Simulation summary

| Crystal | Symmetry | System | Method | Strain energy E$_s$ [meV per atom] | Mean biaxial stress (tension positive) [GPa] |
|---|---|---|---|---|---|
| GaAlAs$_2$ | P3m1, #156 | (0001) in-plane biaxial strain of -1.6% | GFN1-xTB (tight binding) | 5.103 | -2.308 |
| SnSiGe$_2$ | P6$_3$mc, #186 | (0001) in-plane biaxial strain of +0.8% | GFN1-xTB (tight binding) | 1.127 | 0.874 |
| CuGaS$_2$ | P3m1, #156 | (10$\bar{1}$0) plane strained biaxially by +2%, remaining dimensions unchanged | PBE | 7.363 | 2.841 |
| Ga5AlN6 | P31m | +1.5% biaxial strain in the (0001) plane | LDA | 6.888 | 6.537 |